First-principles data

Calculations on TaMnIrAl (F-43m) with r2SCAN yield a ∂Eg/∂p of -7.2 meV/GPa, a theoretical hydrostatic deformation potential of the gap (dE_g/dlnV) of 1.82 eV, a theoretical V(∂Eg^dir/∂V) of 1.91 eV and a bulk modulus under hydrostatic loading of 253 GPa.